At the r2SCAN meta-GGA level, Na2NO3I [R32, rhombohedral] shows a net magnetic moment of 0.00 μB per atom. According to r2SCAN meta-GGA, KLaTi2O6 [Amm2] has a net magnetic moment of 0.00 μB per atom.